{"compound": "TiO2", "space_group": "P3121", "system": "on the lattice of GeO2", "method": "DFT-LDA", "static dielectric constant ε_0": 10.0, "observed": "unstrained TiO2 (rutile, P42/mnm): static permittivity = 173 (single crystal, along the principal crystal axis)"}
{"compound": "Zn4S2SeTe", "space_group": "Pmm2", "system": "-3% biaxial strain in the (010) plane, other dimensions held", "method": "DFT (PBEsol)", "remark": "doubtful", "static dielectric constant ε_0": 9.7}
{"compound": "BaAlSiH", "space_group": "P3m1", "system": "+1% biaxial strain in the (0001) plane, other dimensions held", "method": "DFT (PBE)", "remark": "doubtful", "static dielectric constant ε_0": 20.4}
{"compound": "Y3In2N5", "space_group": "R-3m", "method": "DFT (PBE)", "static dielectric constant ε_0": 45.1}
{"compound": "Tl3AsS3", "space_group": "R3m", "system": "-2% biaxial strain in the (11-20) plane", "method": "DFT (PBEsol)", "remark": "doubtful", "static dielectric constant ε_0": 26.3}
{"compound": "PbTiBr6", "space_group": "R3", "method": "PBE+D3(BJ)", "static dielectric constant ε_0": 15.5}
{"compound": "Ga2AlN3", "space_group": "Imm2", "system": "+1% uniaxial strain along [010]", "method": "DFT (PBEsol)", "static dielectric constant ε_0": 9.8}
{"compound": "YLuSi2O7", "space_group": "C2", "method": "DFT (PBEsol)", "static dielectric constant ε_0": 9.0}
{"compound": "CaBiS2F", "space_group": "P4/nmm", "method": "PBE+D3(BJ)", "remark": "doubtful", "static dielectric constant ε_0": 68.1}
{"compound": "rock-salt NaCl", "space_group": "Fm-3m", "method": "DFT (PBEsol)", "static dielectric constant ε_0": 6.0, "observed": "static permittivity = 5.9 (halite, 100 Hz to 10 MHz)"}
{"compound": "KAuSeO6", "space_group": "P312", "system": "at 8 GPa", "method": "DFT (PBE)", "static dielectric constant ε_0": 8.0}
{"compound": "LiAsSe2", "space_group": "Cc", "method": "DFT (PBE)", "remark": "doubtful", "static dielectric constant ε_0": 21.3}